Compound	Symmetry	Functional	Result
TiNbSi$_{2}$P$_{2}$	P4mm, tetragonal	DFT (r2SCAN)	Ti 3d PDOS per atom integrated over occupied states 3.0; occupied Ti 3d band center relative to the Fermi level -2.14 eV; Nb 4d PDOS per atom integrated over occupied states 4.4; occupied Nb 4d band center relative to the Fermi level -3.07 eV; Si 3p PDOS per atom integrated over occupied states 2.8; P 3p PDOS per atom integrated over occupied states 3.5
K$_{2}$ReO$_{4}$	C2/m, monoclinic	DFT (r2SCAN)	electron eff. mass (13° off the (100) normal) 3.4 m_e; electron effective mass at 13° from the c axis 13 m_e; electron effective mass along the b axis 18 m_e
Mn$_{3}$Ru$_{4}$Ga	Pmmm, orthorhombic	DFT (r2SCAN)	Mn–Ru nearest-neighbor distance 2.56 angstrom; Ru–Ga nearest-neighbor distance 2.59 angstrom
ordered Ba$_{0.5}$Sr$_{0.5}$ZnIn	P-3m1, trigonal	DFT (r2SCAN)	spectral extent of optical hyperbolicity 0.00 eV; mean imaginary dielectric constant ε₂ due to interband transitions at wavelengths of 800 to 2500 nm 29
Hg$_{3}$CrO$_{2}$F$_{6}$	C2/m, monoclinic	r2SCAN+U+rVV10	hole mass 18° off [101] 2.0 m_e; m*$_{h}$,b 7.7 m_e
ZrZn$_{5}$	Cmmm, orthorhombic	DFT (r2SCAN)	DOS at E$_{F}$ 0.34 per eV per atom
ordered Au$_{2}$In$_{0.5}$Al$_{0.5}$	C2/m, monoclinic	DFT (r2SCAN)	real part of the relative permittivity at 633 nm -15; imaginary part of the dielectric constant at a wavelength of 633 nm 13
Y2FeC2	C2/m	hybrid DFT (HSE06)	calculated band gap 0.00 eV
FePd$_{14}$Au	Amm2, orthorhombic	DFT (r2SCAN)	E$_{form}$ -0.04 eV/atom
K3TmY2S6	C2/m	r2SCAN+rVV10	electron effective mass m$_{n}$* (density of states) 1.4 m_e; effective density of states in the conduction band at 300 K 4.2e+19 cm⁻³; energy offset of the second conduction band from the first 0.47 eV; m$_{h}$* 0.89 m_e; hole density-of-states effective mass 1.7 m_e; valence band effective density of states N$_{v}$ at 300 K 5.5e+19 cm⁻³
Y2Bi2O7	Cm	DFT (r2SCAN)	r2SCAN E$_{g}$ w/o SOC 1.91 eV
C$_{7}$H$_{9}$AgF$_{4}$O$_{4}$S$_{2}$	P-1, triclinic	r2SCAN+rVV10	hull distance 245 meV per atom; crystal binding energy relative to isolated atoms 4.38 eV/atom; density 2.35 g/cm3